Calculated properties

V-phase Sc₂AlSi₂, germanium-for-aluminum substitution, 1 out of 6 by r²SCAN → substitution energy 0.98 eV
SrRhAs (No. 198), (001) facet, film 13.0 angstroms in thickness by optB88-vdW (remark: doubtful: it includes the strain energy of another functional's geometry) → surface energy 1.10 J/m2